wurtzite-structure Zn₀.₆₇Mg₀.₃₃O with 12.5% cation-site occupancy by aluminum and 6.25% charge-compensating metal-site vacancies (0 GPa, Zn₂₃Mg₁₆Al₆O₄₈ quasirandom supercell, single configuration, one polar domain) was studied in DFT-LDA (remark: not checked against measurements), where its stiffness coefficient C11 equals 193 GPa, its stiffness coefficient C12 equals 111 GPa, its stiffness coefficient C13 equals 95 GPa, its stiffness coefficient C33 equals 158 GPa and its stiffness coefficient C44 equals 42 GPa.
wurtzite Al0.75Sc0.25N with Ga on 8.33% of the cation sites ((0001) film at +3% biaxial strain, one quasi-random Al32Sc12Ga4N48 cell, single domain) was studied in r2SCAN+rVV10 (remark: not checked against measurements), where its stiffness coefficient C11 equals 295 GPa, its stiffness coefficient C12 equals 122 GPa, its stiffness coefficient C13 equals 123 GPa, its stiffness coefficient C33 equals 185 GPa and its stiffness coefficient C44 equals 120 GPa.
Within DFT (PBEsol), wurtzite AlN co-doped with Li (4.17% of cation sites) and Ta (4.17% of cation sites) (0 GPa, Al₄₄Li₂Ta₂N₄₈ quasirandom supercell, single configuration, one polar domain) (remark: not checked against measurements) is found to have a stiffness coefficient C11 of 346 GPa, a stiffness coefficient C12 of 132 GPa, a stiffness coefficient C13 of 109 GPa, a stiffness coefficient C33 of 300 GPa and a stiffness coefficient C44 of 103 GPa.
Within DFT-LDA, wurtzite Al0.67Sc0.33N with Y on 8.33% of the cation sites ((0001) film at +2% biaxial strain, one quasi-random Al28Sc16Y4N48 cell, single domain) (remark: not checked against measurements) is found to have a stiffness coefficient C11 of 270 GPa, a stiffness coefficient C12 of 155 GPa, a stiffness coefficient C13 of 139 GPa, a stiffness coefficient C33 of 133 GPa and a stiffness coefficient C44 of 114 GPa.
Within r2SCAN+rVV10, gadolinium- and titanium-doped Pca2_1 ZrO₂ with the two dopants on 12.5% and 6.25% of the cation sites respectively and 3.12% of the O sites vacant for charge compensation (zero external stress, one Zr₂₆Gd₄Ti₂O₆₂ SQS supercell, one domain, index 1 for the long axis and 3 for the polar axis, pointing along P relative to fluorite) (remark: not checked against measurements; the polar phase is strongly distorted) is found to have a stiffness coefficient C11 of 340 GPa, a stiffness coefficient C22 of 377 GPa, a stiffness coefficient C33 of 370 GPa, a stiffness coefficient C23 of 127 GPa, a stiffness coefficient C13 of 108 GPa and a stiffness coefficient C12 of 139 GPa.
wurtzite Al₀.₆₇Sc₀.₃₃N co-doped with Mg (8.33% of cation sites) and Ti (8.33% of cation sites) (0 GPa, Al₂₄Sc₁₆Ti₄Mg₄N₄₈ quasirandom supercell, single configuration, one polar domain) was studied in r2SCAN+rVV10 (remark: not checked against measurements), where its stiffness coefficient C11 equals 289 GPa, its stiffness coefficient C12 equals 154 GPa, its stiffness coefficient C13 equals 136 GPa, its stiffness coefficient C33 equals 145 GPa and its stiffness coefficient C44 equals 105 GPa.
Within DFT (PBEsol), polar orthorhombic (Pca21) HfO2 with Ce on 12.5% of the cation sites ((001) film at 0% biaxial strain, one quasi-random Hf28Ce4O64 cell, single domain, axis 1 the long one and 3 along the polarization as counted from fluorite) (remark: not checked against measurements) is found to have a stiffness coefficient C11 of 359 GPa, a stiffness coefficient C22 of 382 GPa, a stiffness coefficient C33 of 376 GPa, a stiffness coefficient C23 of 137 GPa, a stiffness coefficient C13 of 122 GPa and a stiffness coefficient C12 of 148 GPa.
Within DFT (PBEsol), Hf₀.₅Zr₀.₅O₂:Ti (Pca2₁, Ti on 6.25% of cation sites) ((001) film, 0% biaxial strain, Hf₁₅Zr₁₅Ti₂O₆₄ SQS cell, single domain, axis 1 = long axis, axis 3 ∥ P (fluorite reference)) (remark: not checked against measurements) is found to have a stiffness coefficient C11 of 339 GPa, a stiffness coefficient C22 of 376 GPa, a stiffness coefficient C33 of 367 GPa, a stiffness coefficient C23 of 119 GPa, a stiffness coefficient C13 of 95 GPa and a stiffness coefficient C12 of 128 GPa.